Calculated properties

Calculations on an ordered monolayer of the thiol C6H6S (R-SH → RS* + ½ H2, R = phenyl) on pristine (110) facet of Cu (4.46 molecules per nm², 2 per cell) with rev-vdW-DF2 (remark: without the metal adatoms that real thiolates bind) yield an average number of molecule–surface bonds of 2 per molecule and an avg. bond length, adsorbate S to substrate Cu of 2.27 Å. With r2SCAN+rVV10 with HSE06 band edges, we obtain for the point defect Cd_In in In3AlAs4 [P-43m, No. 215] (an ordered alloy, in the growth that favours it most, with chemical potentials relative to the elements of -0.17 eV for Cd and -0.61 eV for In) (remark: not checked against measurements) a formation energy at the VBM for charge state 0 of 0.81 eV, a formation energy at the VBM for charge state -1 of 0.92 eV and a defect formation energy E^f for a mid-gap Fermi level of 0.40 eV. Calculations on P on Si's site next to a vacancy of O in HfSiO4 [I41/amd] (charge +1, atom: P with 3 O at 1.60 to 1.61 Å, part of the defect) with r2SCAN ΔSCF (remark: such values missed their lab check, which had only other elements) yield a P 2p core-level shift with respect to P_Si in the +1 charge state of -1.91 eV, an initial-state P 2p binding-energy shift with respect to the P_Si defect with charge +1 of -1.46 eV and a final-state contribution to the P 2p core-level shift relative to P on the Si site in charge state +1 of -0.45 eV. Calculations on the band of the Si-O stretch of O bonded to Hf and Si (mixed with the antisymmetric Hf-O stretch of O bonded to Hf and Si; the lower in wavenumber of 2 such; one mode per cell) at the reacting site after the step (O)2HfCl2* + H2O → (O)2HfCl(OH)* + HCl (earlier: HfCl4 binds at O-H and loses Cl as HCl, then the grafted group loses Cl as HCl to another O-H) on SiO2 (amorphous, surface OH: 4.1 nm⁻²) (1.5 nm² cell) with PBEsol (remark: such values missed their lab check in r2SCAN+rVV10; one small patch, and a learned potential made the glass; the product may have lower forms) yield a harmonic frequency ω of 1002 cm⁻¹. With HSE06 on r2SCAN geometries, we obtain for an In atom (neighbours O at 2.08, 2.12, 2.15, 2.20 and 2.43 Å; nearest metal Ga at 3.12 Å; 2.33 Å from the defect) at an O vacancy with one H 2.6 Å away (charge 0; as H on metal; the missing O was bonded to 2 In and 1 Ga; the metals nearest to the vacant site are Ga at 1.9 Å, In at 2.3 Å, In at 2.3 Å, Ga at 3.0 Å and In at 3.4 Å) in amorphous In-Ga oxide (In:Ga = 3:1) (remark: a learned potential made the glass; this form is never the stable one in HSE06) a N_s↑ − N_s↓ in the atom's PAW sphere of 0.008 electrons, a spin-up minus spin-down p occupancy of the atom's PAW sphere of 0.006 electrons and a d spin density integrated over the atom's PAW sphere of 0.003 electrons. With r²SCAN, we obtain for vacancy-mediated migration of Ta in niobium monocarbide [Fm-3m, No. 225] (on Nb's site, paired with a vacancy of Nb) (remark: not checked against measurements) a solute–vacancy binding enthalpy at 0 K (positive when the pair is bound) of 0.04 eV. With B3LYP-D4/C-PCM, we obtain for the intermediate species in Sc–O bond rupture via HF attack on ScCl2(H2O)-OSc(OH)2(H2O) (a molecular model of Sc2O3) in aqueous medium (3 further explicit waters, etchant at 1 mol/L, a path on which the metal first binds the new group; at this point: with the bond whole and a new group other than water on the metal) a scandium–oxygen separation along the bond to the leaving group of 2.109 Å, a new Sc–F bond length of 1.936 Å and an angle of the new bond relative to the bond to the leaving group of 94 deg. Calculations on an H atom (neighbours Zn at 1.59 Å (which has 3 O), Zn at 1.88 Å (4 O); nearest O at 2.56 and 2.62 Å) at an O vacancy holding one H (charge 0; as H on metal; the missing O was bonded to 4 Zn; nearest metals Zn at 1.9 Å, Zn at 1.9 Å, Zn at 2.2 Å, Zn at 2.7 Å and Zn at 2.9 Å) in a-Ga-Zn-O (cation ratio Ga:Zn = 1:5) with LAK on r2SCAN geometries (remark: not checked against measurements; a learned potential made the glass; it may ionize in a larger cell; this form is never the stable one in HSE06) yield a ¹H isotropic hyperfine coupling constant of 58.7 MHz, a principal ¹H hyperfine coupling constant of least magnitude of 54.9 MHz, an A_mid(¹H) (hyperfine principal value of intermediate magnitude) of 55.4 MHz and a strongest principal hyperfine coupling to the hydrogen-1 nucleus of 65.6 MHz.